compound  system  functional  remark  result
bare tungsten(110)  reaction C4H10O3P* + H2 → BuPO3H2 + H* at a full inhibitor layer of butylphosphonic acid (bound by BuPO3H2 → PC4H10O3* + ½ H2; 5.4 per nm²), 1.48 nm² periodic slab, gas held at 10 Pa  transition-state theory on optB88-vdW//r2SCAN+rVV10  r2SCAN+rVV10 missed its lab check on layers' densities and losses  Arrhenius E_a of the reaction from the adsorbed state at 250 °C 1.38 eV; log10 of the rate constant from the adsorbed state in s⁻¹ at 250 °C -0.3; log10 of the rate constant of the reverse reaction in s⁻¹ at 250 °C 9.6; Arrhenius activation energy for desorption of the gaseous product at 250 °C 1.80 eV; log10 of the rate coefficient for desorption of the gaseous product in s⁻¹ at 250 °C 4.9; log10 of the reactive sticking probability at 250 °C -22.3
a-SiO2 with an OH site density of 4.1 sites/nm²  reaction O-H* + AlMe2(OiPr) → O-AlMe2* + iPrOH (AlMe2(OiPr) = isopropoxodimethylaluminium) at a full inhibitor layer of bis(dimethylamino)dimethylsilane (bound by SiMe2(NMe2)2 + H* → SiC4H12N* + C2H7N; 2.1 per nm²), 1.45 nm² periodic slab, gas held at 10 Pa  transition-state theory on ωB97M-V//r2SCAN+rVV10  not checked against measurements; from a constrained structure, not a true saddle; one patch of a glass that a learned potential made; the slab has a lower form; the top may be a constrained point on the way into the layer; with estimated vibrations  Arrhenius E_a of the reaction from the adsorbed state at 250 °C 0.62 eV; log10 of the rate constant from the adsorbed state in s⁻¹ at 250 °C 7.1; log10 of the rate constant of the reverse reaction in s⁻¹ at 250 °C 6.7; log10 of the reactive sticking probability at 250 °C -1.0
β-Si3N4(0001) with 6.0 OH and 6.0 NH per nm², carrying the product of O-H* + MoCl5 → O-MoCl4* + HCl  reaction MoCl4* + H2 → MoHCl3* + HCl, 1.50 nm² cell, gas at 10 Pa  transition-state theory on HSE06-D3(BJ)//r2SCAN+rVV10  not checked against measurements; the precursor's own reaction is doubtful; the slab has a lower form  Arrhenius E_a of the reaction from the adsorbed state at 250 °C 0.91 eV; log10 of the rate constant from the adsorbed state in s⁻¹ at 250 °C -0.2; log10 of the rate constant of the reverse reaction in s⁻¹ at 250 °C 7.4; Arrhenius activation energy for desorption of the gaseous product at 250 °C 0.29 eV; log10 of the rate coefficient for desorption of the gaseous product in s⁻¹ at 250 °C 12.2; log10 of the reactive sticking probability at 250 °C -12.2
a-Al2O3 with an OH site density of 7.2 sites/nm²  reaction O-H* + Ta(NMe2)5 → O-Ta(NMe2)4* + HNMe2 (Ta(NMe2)5 = pentakis(dimethylamido)tantalum), 1.11 nm² periodic slab, gas held at 10 Pa  transition-state theory on optB88-vdW//r2SCAN+rVV10  r2SCAN+rVV10 missed its lab check on sticking probabilities; crowded by its periodic images; includes a rearrangement of the surface; one patch of a glass that a learned potential made; other bonds change too; the slab has a lower form  Arrhenius E_a of the reaction from the adsorbed state at 250 °C 0.26 eV; log10 of the rate constant from the adsorbed state in s⁻¹ at 250 °C 12.7
bare ruthenium(0001)  reaction Hf(NMe2)4 → C8H23HfN4* + H* (by C-H scission; Hf(NMe2)4 = tetrakis(dimethylamido)hafnium) at a full inhibitor layer of butanoic acid (bound by nPrCOOH → C4H7O2* + ½ H2; 6.3 per nm²), 1.57 nm² periodic slab, gas held at 10 Pa  transition-state theory on rev-vdW-DF2//r2SCAN+rVV10  not checked against measurements; from a constrained structure, not a true saddle; the inhibitors move aside, over an unknown barrier; with estimated vibrations  Arrhenius E_a of the reaction from the adsorbed state at 250 °C 7.44 eV; log10 of the rate constant from the adsorbed state in s⁻¹ at 250 °C -63.0; log10 of the reactive sticking probability at 250 °C -78.6